Calculated properties

DFT (r2SCAN) predicts that Sn4P7N in #146 (remark: doubtful: the cell and its end members may not have kept one structure) has an energy of mixing from SnN2 and SnP2 in the Pa-3 structure of 58.94 meV/atom.